{"compound": "AgAu₉In₂", "space_group": "P4/mmm", "system": "neutral indium-site vacancy, In-rich regime", "method": "DFT (r2SCAN)", "unrelaxed formation energy [eV]": 0.93, "change of net moment [μB]": 0.0}
{"compound": "SrSc₂S₄(001) surface", "space_group": "Pnma", "system": "terminated by S over Sr", "method": "DFT (r2SCAN)", "tensile surface stress averaged over directions [N/m]": 0.2}
{"compound": "Sc₂PtCuGa₄(100) surface", "space_group": "Amm2", "system": "terminated by a half-occupied layer of ScCu over Ga", "method": "DFT (r2SCAN)", "surface energy [J/m²]": 1.66}
{"compound": "KCu4AsS4", "space_group": "P21", "system": "Co on As's site", "method": "r2SCAN with HSE06 band edges", "remark": "further charges may be stable", "unpaired electrons (charge -1)": 3, "unpaired electrons (charge -2)": 2}
{"compound": "Ba2HfSe2S2", "space_group": "I4/mmm", "system": "La on Ba's site, in the growth that favours it most", "method": "r2SCAN+rVV10 with HSE06 band edges", "formation energy with Fermi level at valence band top (charge +1) [eV]": -1.49, "formation energy with Fermi level at valence band top (charge 0) [eV]": -0.09}
{"compound": "antifluorite dirubidium selenide(111) surface", "system": "terminated by Rb over Se", "method": "r2SCAN+rVV10", "tensile surface stress averaged over directions [N/m]": 0.4}
{"compound": "Tutton salt Cs₂Cr(SO₄)₂·6H₂O(010) surface", "system": "terminated by O over H", "method": "r2SCAN+U", "surface energy [J/m²]": 0.29}
{"compound": "Y6Pt13Al4", "space_group": "Im-3m", "system": "(110) surface, ending in 2 Al over Pt", "method": "DFT (r2SCAN)", "work function [eV]": 4.09}